When RhCu2Al4 (Cmmm, orthorhombic) is calculated with PBEsol, the electronic DOS in a window of about ±0.2 eV centered on the Fermi energy is 0.242 states/eV per atom, the G_Hill is 85.28 GPa, the modulus of elasticity (Hill average) is 212.6 GPa, the Poisson's ratio νH in the Hill approximation is 0.246, the longitudinal sound speed in the polycrystalline material is 6.692 km s⁻¹ and the shear sound speed (polycrystalline) is 3.883 km s⁻¹.